First-principles data

r2SCAN predicts that GaN₄SbZn₂ in I4̄ has a calculated lowest direct bandgap of 0.93 eV.
HSE06 gives KCu₂TaSe₄ (potassium copper tantalum selenide) in Ama2 a calculated lowest direct bandgap of 2.51 eV.
HSE06 gives K₂CaMgH₆ (potassium calcium magnesium hydride) in Fm3̄m a calculated lowest direct bandgap of 4.39 eV.
HSE06 predicts that Cl₂IIn₃ in Cmcm has a calculated lowest direct bandgap of 1.79 eV.
HSE06 predicts that Ge₂I₃SbTe₂ in R3m has a calculated lowest direct bandgap of 1.51 eV.
HSE06 gives ordered Tc₃SnSb₁.₅As₄.₅ in C2 a calculated lowest direct bandgap of 1.14 eV and a calculated band gap in the presence of spin-orbit coupling of 1.05 eV.
r²SCAN+rVV10 predicts that Hg₂AlF₅·2H₂O in I4cm has a calculated lowest direct bandgap of 3.66 eV.
HSE06 gives AsO₆Sb₃ in P1̄ a calculated lowest direct bandgap of 4.11 eV.
HSE06 gives NaCu2TaSe4 in P-42m a calculated lowest direct bandgap of 2.67 eV.
HSE06 predicts that CuBe2BS4 in Pc has a calculated lowest direct bandgap of 3.63 eV, a density of 3.20 g/cm3 and an energy above the convex hull of competing phases of 26 meV per atom.
HSE06 gives Cl₄Cs₂SeZr in P4mm a calculated lowest direct bandgap of 3.09 eV.
HSE06 gives Ag2HgAl2Se5 in C2 a calculated lowest direct bandgap of 1.67 eV.
HSE06 gives BaB2O4 in R3c a calculated lowest direct bandgap of 6.60 eV and a density of 3.77 g/cm3. In the lab, it shows a density of 3.85 g/cm³ (β, single crystal).
r2SCAN gives Cs₂O₅Te₂ in Amm2 a calculated lowest direct bandgap of 2.28 eV.
HSE06 predicts that Ag₂ZrBr₆ (silver zirconium bromide) in R3̄ has a calculated lowest direct bandgap of 3.03 eV.
HSE06 predicts that K₂LuInSe₄ (potassium lutetium indium selenide) in R3̄m has a calculated lowest direct bandgap of 2.32 eV.